the gas-phase dissociative ionization e⁻ + Pt(CO)2(PMe3) → Pt(CO)(PMe3)⁺ + CO + 2 e⁻ was studied in r2SCAN-D4//ωB97X-D3(BJ) (remark: not checked against measurements), where its thermochemical threshold at 0 K equals 8.85 eV.
the gas-phase dissociative ionization e⁻ + SiEt(NMe2)2 → SiEt(NMe2) + NMe2⁺ (rearranged) + 2 e⁻ was studied in ωB97M-V//ωB97X-D3(BJ) (remark: not checked against measurements), where its thermochemical threshold at 0 K equals 7.89 eV.
Within r2SCAN-D4//ωB97X-D3(BJ), the gas-phase dissociative electron attachment e⁻ + VH(vinyl)3 → V(vinyl)3 + H⁻ (remark: not checked against measurements) is found to have a thermochemical threshold at 0 K of 1.42 eV.
Within ωB97M-V//ωB97X-D3(BJ), the gas-phase dissociative electron attachment e⁻ + Hf(NMe2)3(OAc) → Hf(NMe2)3⁻ + OAc (remark: not checked against measurements) is found to have a thermochemical threshold at 0 K of 5.92 eV.
the gas-phase dissociative electron attachment e⁻ + PMe2(OtBu) → PMe(OtBu) + CH3⁻ was studied in CCSD(T)//ωB97X-D3(BJ) (remark: not checked against measurements), where its thermochemical threshold at 0 K equals 2.98 eV.
the gas-phase ion-pair formation e⁻ + WO2(NEt2)2 → WO(NEt2)2⁺ + O⁻ + e⁻ was studied in r2SCAN-D4//ωB97X-D3(BJ) (remark: not checked against measurements), where its thermochemical threshold at 0 K equals 11.86 eV.
Within r2SCAN-D4//ωB97X-D3(BJ), the gas-phase ion-pair formation e⁻ + Sn(hmds)(OH) → Sn(hmds)⁺ + OH⁻ + e⁻ (hmds: bis(trimethylsilyl)amido) (remark: not checked against measurements) is found to have a thermochemical threshold at 0 K of 8.07 eV.
the gas-phase dissociative electron attachment e⁻ + MnCp(CO)2(NCMe) → Mn(CO)2(NCMe) + Cp⁻ (NCMe: acetonitrile) was studied in PBE0-D3(BJ)//ωB97X-D3(BJ) (remark: not checked against measurements; the double hybrid and the other functionals disagree), where its thermochemical threshold at 0 K equals 1.86 eV.